Compound	System	Theory	Remark	r(O–O) [Å]	Harmonic wavenumber of the highest localised defect vibration (host immobilised) [cm-1]	Mean q_Bader of that O [e]
self-trapped holes (a peroxide at charge +2) in amorphous InGaZnO4 (cooled at 3 K/ps)	charge +2, as a peroxide ion, with O bonded to Ga at 1.99 Å, Zn at 2.00 Å, and O bonded to Ga at 1.87 Å, In at 2.18 Å	r²SCAN	a learned potential made the glass; the holes would rather be in the valence band	1.480	854	-0.70